Calculated properties

Task: estimate the r2SCAN+U result for a (10-1)-oriented surface of triclinic iron(II) pyroborate (Fe2B2O5) (space group No. 2) (top layer O, then Fe, B and O, from the bulk band edges).
Answer: ionization energy 4.9 eV

Q: What does r²SCAN give for tetragonal LaZnSbO(102) surface (space group No. 129) (top layer ZnO, then Sb)?
A: The filled surface states above valence top is 0.27 eV and the tensile surface stress averaged over directions is 0.9 N/m.

Q: What does HSE06 give for the (001) surface of BeCdSi2P4 (space group I-4) (ending in half a plane of CdSi over 2 P, from the bulk band edges)?
A: The electron affinity is 2.9 eV.

Task: estimate the r²SCAN result for layered perovskite Sr2MoO4(001) surface (space group No. 139) (top layer O, then Sr).
Answer: work function 1.7 eV